Within r2SCAN, rhombohedral Mg6IrZn12 in R-3 is found to have an ε′(633 nm) of -19 and an imaginary part of the relative permittivity at 633 nm of 23.

Within r2SCAN+rVV10 shifted to the HSE06 gap, rhombohedral Ca2SCl2 in R-3m is found to have a RI (long-wavelength limit) of 1.84, an ε_∞ of 3.38, a RI at 589 nm of 1.88, an optical anisotropy Δn in the long-wavelength limit of 0.036, a refractive-index anisotropy at 589 nm of 0.040 and an Abbe coefficient of 30.

Within r2SCAN, tetragonal YRuPdGe2 in I-4m2 is found to have a V_zz(Y) of -3.10 ×10²¹ V/m², a η_Q(Y) of 0.00, a V_zz(Ru) of -3.85 ×10²¹ V/m², a η_Q(Ru) of 0.00, a magnitude of C_Q(Ru) of 42.9 MHz and a highest Ru NQR frequency of 12.9 MHz.

Within r2SCAN+U+rVV10, tetragonal Rb2MnBr4 in I4/mmm is found to have a magnetization M of 0.00 μB/atom.

Within r2SCAN, orthorhombic Zr2NiAs in Amm2 is found to have a N(E_F) of 0.72 per eV per atom.

monoclinic Sc3Zn4Sn2 in C2/m was studied in r2SCAN, where its plasma frequency equals 3.64 eV, its Fermi velocity v_F (rms) equals 4.58 ×10⁵ m/s, its ρλ equals 18.1 ×10⁻¹⁶ Ω m², its lowest plasma frequency ω_p equals 3.21 eV, its plasma frequency along the direction where it is highest equals 4.08 eV and its figure of merit ρλ along the optimal transport axis equals 15.0 ×10⁻¹⁶ Ω m².

Within r2SCAN, Ca3Cu2Ga2 in Pbcm is found to have a formation enthalpy of -0.37 eV/atom.

WRu2Zn in P4/mmm was studied in r2SCAN, where its formation enthalpy equals -0.12 eV/atom.

Cs2La2CeSe6 in C2/m was studied in r2SCAN+rVV10, where its V_zz(Cs) equals -9.43 ×10²¹ V/m², its η_Q(Cs) equals 0.12, its magnitude of C_Q(Cs) equals 0.783 MHz, its highest Cs NQR frequency equals 0.167 MHz, its V_zz(La) equals 5.74 ×10²¹ V/m² and its η_Q(La) equals 0.02.

Within r2SCAN+U, rhombohedral Ni3Fe2Ti(PO4)6 in R3 is found to have a V_zz(Ti) of 0.66 ×10²¹ V/m², a η_Q(Ti) of 0.00, a magnitude of C_Q(Ti) of 3.91 MHz and a highest Ti NQR frequency of 0.839 MHz.

tetragonal TlS in I4/mcm was studied in r2SCAN+rVV10, where its average electron effective mass equals 0.33 m₀. As measured, it has an electron mass of 0.07 m_e (tetragonal).

Within r2SCAN+rVV10, monoclinic Nb2IrS6 in C2/m is found to have a N(E_F) of 0.16 per eV per atom.

monoclinic Y6AsSe5 in C2/m was studied in r2SCAN, where its Fermi-level DOS projected onto Y 4d orbitals (per eV per Y atom) equals 0.72, its Fermi-level DOS projected onto As 4s orbitals (per eV per As atom) equals 0.005, its Fermi-level DOS projected onto As 4p orbitals (per eV per As atom) equals 0.061 and its Fermi-level DOS projected onto Se 4p orbitals (per eV per Se atom) equals 0.069.

cubic Ba2SrRuO6 in Fm-3m was studied in r2SCAN, where its mean atomic spin moment of ruthenium including its induced spin density equals 1.98 Bohr magnetons.

Within HSE06, Cs2Rb3TlF6 in C2/m is found to have a calculated minimum direct band gap of 5.59 eV, a calculated E_g^SOC of 5.29 eV and a calculated smallest direct gap including spin–orbit coupling (SOC) of 5.29 eV.

Nb2Co2GaSb in I-42d was studied in r2SCAN shifted to the HSE06 gap, where its RI (long-wavelength limit) equals 4.52, its ε_∞ equals 20.5, its RI at 589 nm equals 6.44, its optical anisotropy Δn in the long-wavelength limit equals 0.008, its refractive-index anisotropy at 589 nm equals 0.076 and its lowest photon energy with direct absorption coefficient α_dir ≥ 1 μm⁻¹ equals 1.62 eV.

Within r2SCAN, Pd14AuTe in Amm2 is found to have a DOS at the Fermi level (SOC included) of 1.19 per eV per atom.

Within r2SCAN+rVV10, Tl2RuCl4F2 in C2/m is found to have an energy separation to the next valence band of the same spin of 0.47 eV.

CsOsRhP2 in I-4m2 was studied in r2SCAN, where its ε′(633 nm) equals 11 and its imaginary part of the relative permittivity at 633 nm equals 12.

Within r2SCAN, tetragonal Ti2MnCoPt2Al2 in P-4m2 (remark: metallic, and in good metals electrons carry most of the heat) is found to have a B/G ratio of 1.90, a speed of longitudinal sound waves of 5.80 km/s, a v_t of 3.23 km/s, a mean sound speed of 3.59 km/s, a Debye characteristic temperature of 446 K and a minimum lattice contribution to the thermal conductivity of 1.2 W/(m·K).

orthorhombic YZn4Si2 in Cmmm was studied in r2SCAN, where its Fermi-level DOS projected onto Y 4d orbitals (per eV per Y atom) equals 0.36, its Fermi-level DOS projected onto Zn 3d orbitals (per eV per Zn atom) equals 0.010 and its Fermi-level DOS projected onto Si 3p orbitals (per eV per Si atom) equals 0.20.

Within r2SCAN, hexagonal Y3GaN2 in P6_3/mmc is found to have a formation enthalpy of -1.44 eV/atom.

LiLa2Pt4Ge3 in P-4m2 was studied in r2SCAN, where its ρ × λ (worst axis) equals 36.2 ×10⁻¹⁶ Ω m².

Within r2SCAN, ZrCuAu in I4mm is found to have an unsigned on-site spin magnetic moment (Zr, w/ SOC) of 0.24 Bohr magnetons.

Within r2SCAN, filled skutterudite YOs4P12 is found to have an interband contribution to ε_2 at 0.5 eV of 19, an interband contribution to ε_2 at 0.75 eV of 9.7, an interband contribution to ε_2 at 1 eV of 4.8, an interband contribution to ε_2 at 1.25 eV of 4.5, an interband contribution to ε_2 at 1.5 eV of 4.9 and an interband contribution to ε_2 at 2 eV of 14.

triclinic CdGa2Se3S in P1 was studied in r2SCAN+rVV10 shifted to the HSE06 gap, where its n at 589 nm along the indicatrix axis 24° from the crystallographic c axis equals 2.66, its refractive index at 589 nm in a direction 28° from the a axis equals 2.69 and its refractive index at 589 nm in a direction 43° from the b axis equals 2.70.

triclinic C15H11F2NO in P-1 was studied in r2SCAN+rVV10, where its density-of-states mass of conduction electrons equals 5.2 m₀, its N_C (300 K) equals 3e+20 cm^-3, its energy separation to the next conduction band equals 0.16 eV, its m_h* equals 13 m₀, its m*_DOS,h equals 10 m₀ and its effective density of states for holes at room temperature equals 8.5e+20 cm^-3.

Within r2SCAN, cubic HfNi2Zn in Fm-3m is found to have a lightness in the CIE L*a*b* color space of 76, an a* coordinate in CIELAB color space of -12, a yellowness (b*) of 15 and a C* (CIELAB color) of 19.

triclinic C12H18Br2N2O2 in P-1 was studied in r2SCAN+rVV10, where its splitting of the top two valence bands equals 0.00 eV.

tetragonal LaRu4B4 in P4_2/n was studied in r2SCAN, where its mean imaginary part of the interband dielectric function from 800 to 2500 nm equals 26.

Within r2SCAN, tetragonal MgPt9Sn2 in P4/mmm is found to have a calculated VBM–CBM gap of 0.00 eV.

Within r2SCAN, tetragonal RbNi(CN)2Cl in I4/mmm is found to have a n(N 2p) per atom summed over filled states of 3.7, a nitrogen 2p band centre (filled states only, valence band top at zero) of -4.64 eV, a n(Cl 3p) per atom summed over filled states of 5.7 and a chlorine 3p band centre (filled states only, valence band top at zero) of -2.07 eV.